Computed values

According to r2SCAN meta-GGA, hexagonal LaMnGe₃ in P6₃/mmc has an ε″ (interband, 3 eV) of 18 and an ε″ (interband, 5 eV) of 9.8.
At the r2SCAN meta-GGA level, tetragonal BaSrCa₂Pd in P4/mmm shows an ε″ (interband, 0.5 eV) of 40, an ε″ (interband, 0.75 eV) of 29, an ε″ (interband, 1 eV) of 23, an ε″ (interband, 1.25 eV) of 20, an ε″ (interband, 1.5 eV) of 13 and an ε″ (interband, 2 eV) of 7.7.